Computed values

compound & case & functional & remark & photon energy at which the O K-edge absorption cross section first reaches 0.25 Mb [eV] & O K-edge XAS centroid (528–548 eV) [eV] & O K-edge XAS peak position (1st of 4 peaks) [eV] & O K-edge XAS peak position (peak 2 of 4) [eV] & energy position of peak 3 of 4 in the O K-edge absorption spectrum [eV] & location of the 4th of 4 maxima in the O K-edge absorption cross-section [eV] \\
\hline
amorphous InGaZnO4 of low density (4.75 g/cm³) & O atom (neighbours Ga at 1.82 Å (which has 4 O), In at 2.11 Å (5 O), In at 2.11 Å (5 O)), defect-free, quenched sample 5, 1 eV broadening, energy scale calibrated to ZnO's measured peak & r²SCAN with a full core hole & such values missed their lab check; a learned potential made the glass & 531.99 & 538.53 & 533.6 & 536.4 & 538.6 & 546.6 \\